Simulation summary

According to PBEsol, Al5Cu2Co2Pt in C2/m has a ΔE_f of -0.5 eV atom⁻¹.
At the PBEsol level, AlGa2InP4 in I-4 shows a ΔE_f of -0.4 eV atom⁻¹.